r2SCAN+rVV10 gives a surface Si atom (bonded to 4 O, and to N of the adsorbate; 1.5 Å below the adsorbate-free surface's top heavy atom) beside intact adsorbed Al(NMe2)3 on a-SiO<sub>2</sub> (4.1 OH/nm²) (adsorbate coverage of 0.69 per nm²) (remark: one small patch, and a learned potential made the glass; the surface is metastable, as it has a lower form; at best metastable, as a reacted form is lower) a shortest Si–O bond of 1.61 Å, a longest Si–O bond length of 1.79 Å and a surface–adsorbate Si–N bond length of 2.07 Å.